When the (10-10) face of trigonal EuIn2Bi2 (space group P-3m1) (d_slab = 4.6 Å) is calculated with PBEsol, the work function is 4.12 eV.
We ran r2SCAN+rVV10 on a sheet of rhombohedral Bi2Se3 (space group R-3m) (3 layers) and found that its ionization energy is 5.70 eV.
When a neutral vacancy on the sulfur sublattice in 1T-TiS2 (periodic cell with 27 atoms) is calculated with r2SCAN+D3(BJ) (remark: doubtful), the density of states within about 0.4 eV of the Fermi level is 0.348 states/eV per atom.
When the (001) face of monoclinic MnCu5 (space group P2/m) (d_slab = 12.7 Å) is calculated with PBEsol, the density of states within about 0.2 eV of the Fermi level is 0.438 states/eV per atom, the spin polarisation near the Fermi level is -27.11 % and the largest spin moment on one atom is 3.561 μB.
When lead-site gallium (site 1 of 3) in monoclinic ordered PbS0.2Se0.8 (space group C2/m) (1 out of 15) is calculated with r²SCAN, the lattice constant a is 7.463 Å, the lattice constant b is 4.312 Å, the lattice constant c is 17.77 Å, the mean distance from the doped site to its 6 nearest neighbours is 2.905 Å and the change in volume per atom is -2.040 %.
We ran PBEsol on phosphorus-site germanium in rhombohedral ordered AlP0.25As0.75 (space group R3m) (1 out of 4) and found that its substitution energy is 2.14 eV.
When Co4NiPt3B4 (space group Amm2) is calculated with PBEsol, the volume is 9.9 Å³/atom.
We ran PBEsol on monoclinic Bi3SbSe2Te4 (space group Cm) and found that its energy of formation is -0.23 eV/atom.
We ran revPBE on the (110) face of δ-TiN (d_slab = 10.4 Å) and found that its density of states within about 0.2 eV of the Fermi level is 0.482 states/eV per atom.
When the (11-20) face of rhombohedral PbSnSTe (space group R3m) (d_slab = 4.4 Å) is calculated with HSE06@PBE, the ionization energy is 5.08 eV.
When a neutral vacancy on the gallium sublattice (site 1 of 2) in defect chalcopyrite CdGa2Se4 (35-atom cell, chemical potentials of the pure elements) is calculated with PBEsol, the defect formation energy is 3.35 eV.
When a (10-10)-cut slab of Hf (thickness of about 11 Å, with substitution of the outermost Hf by Zr) is calculated with LDA, the calculated band gap is 0.00 eV.
When orthorhombic Nb4ZnAg2Al6Si3 (space group Pmm2) is calculated with PBEsol, the density of states within about 0.4 eV of the Fermi level is 0.343 states/eV per atom.
We ran HSE06 on tetragonal TiSnS4 (space group I-4) and found that its calculated widest gap near the Fermi level is 1.838 eV and its calculated gap between filled and empty levels is 1.838 eV.
When tetragonal BaSr3Sn4O12 (space group P-42m) is calculated with PBE, the mean electron mass is 0.28 m_e.
We ran PBE on rhenium-site bismuth in a sheet of TiReS4 (with 25% bismuth and -0.75% equibiaxial strain in the sheet plane) (remark: doubtful) and found that its work function is 5.78 eV.
We ran r²SCAN on indium-site zinc in monoclinic ScInSi2O7 (space group C2) (1 out of 4) and found that its calculated widest gap near the Fermi level is 4.312 eV and its calculated gap between filled and empty levels is 0.041 eV.
When the (110) face of orthorhombic ZrTiGe2Si2 (space group F222) (d_slab = 6.6 Å) is calculated with PBEsol, the density of states within about 0.2 eV of the Fermi level is 0.497 states/eV per atom.
We ran rVV10 on bismuth-site silicon (site 7 of 8) in monoclinic ordered Bi2S1.5Se1.5 (space group Pm) (1 out of 16) and found that its substitution energy is 1.02 eV.
We ran rev-vdW-DF2 on a sheet of GeBi2Te4 (space group R-3m) (1 layer) and found that its ionization energy is 5.37 eV.
We ran MACE-MPA-0 (machine-learned potential) on rock salt CsCl (space group Fm-3m) and found that its energy of formation is -2.07 eV/atom. In the lab, CsCl (Pm-3m) shows a formation enthalpy of -442.8 kJ/mol, or -2.295 eV/atom (298 K).
We ran PBE on a neutral vacancy on the aluminum sublattice in trigonal Pt3In5Al (space group P3m1) (36-atom cell, chemical potentials of the pure elements) (remark: doubtful: it includes the strain energy of another functional's geometry) and found that its defect formation energy is 1.69 eV.
We ran LDA on rhombohedral Sc2YInO6 (space group R3) (remark: doubtful) and found that its hole mass (harmonic mean over directions) is 1.727 m_e.
We ran PBE+D3(BJ) on germanium-site antimony (next to 4 Ge) in trigonal Ge3C (space group P-3m1) (1 out of 24) (remark: doubtful: it includes the strain energy of another functional's geometry) and found that its substitution energy is 1.42 eV.
We ran HSE06@PBE on orthorhombic Al3As2Sb (space group Imm2) and found that its calculated smallest direct gap is 1.812 eV.
We ran optB86b-vdW on a two-dimensional (2D) nanosheet of monoclinic ordered SnSe0.5Te0.5 (space group P21/m) (1L nanosheet) (remark: doubtful: it includes the strain energy of another functional's geometry) and found that its energy of formation is -0.22 eV/atom.
We ran PBE on the (010) face of orthorhombic ordered Sn0.5Ge0.5O2 (space group Cmmm) (d_slab = 6.6 Å) and found that its calculated band gap is 1.28 eV.
When the (010) surface of InAlPAs (space group Cc) (4.1 Å film) is calculated with RPBE (remark: doubtful: it includes the strain energy of another functional's geometry), the surface energy is 0.45 J/m2.
We ran r2SCAN+SOC on molybdenum-site vanadium in hexagonal MoRu3 (space group P63/mmc) (16.7% V doping) and found that its density of states within about 0.4 eV of the Fermi level is 1.005 states/eV per atom.
We ran PBE+D3(BJ) on monoclinic GePbSi2C3Sn (space group Pm) and found that its density of states within about 0.4 eV of the Fermi level is 0.056 states/eV per atom.
We ran PBEsol on a neutral O vacancy (site 3 of 6) in HgZnSeSO8 (space group Pm) (24-atom cell) and found that its mean outward shift of the defect site's first shell of neighbours is -0.191 Å and its largest shift of a host atom is 0.261 Å.
We ran LDA on a sheet of HfSnSe2Te2 (space group Pm) (1 layer) (remark: doubtful) and found that its work function is 5.36 eV.